H-passivated Si(100)-2×1 surface made up of H–Si–Si–H dimers, band of the scissor of CH2 bonded to C and N (mixed with the antisymmetric deformation of CH3 bonded to C; antisymmetric deformation of CH3 bonded to N; 2 modes per cell) at the reacting site after the step Si-H* + Hf(NEtMe)4 → Si-Hf(NEtMe)3* + HNEtMe, 1.2 nm² supercell by r²SCAN+rVV10 (remark: not checked against measurements; this method's intensities are noisy on Si and Ge, and weak ones by twofold or more; the product may have lower forms) -> IR intensity per cell from the dynamic dipole normal to the surface 2.1 km/mol
a-SiO2 (4.1 OH/nm²), band of the antisymmetric C-H stretch of CH3 bonded to Si (4 modes per cell) at the reacting site after the step O-H* + SiMe3Cl → O-SiMe2Cl* + CH4, 1.5 nm² supercell by rev-vdW-DF2 (remark: not checked against measurements; one small patch, and a learned potential made the glass; the product may have lower forms) -> IR intensity per cell from the dynamic dipole normal to the surface 2.1 km/mol